Computed values

rev-vdW-DF2 run on reaction IrCp(CO)* → Ir(CO)* + (Cp)* on Ir(111) finished: stretched Ir-C bond length in the TS geometry (bond breaking) = 2.40 Å, imaginary frequency of the transition state (magnitude, rigid slab) = 43 1/cm, net Bader charge of the adsorbate at the transition state = -0.19 e, ΔZPE‡ (forward) = -0.08 eV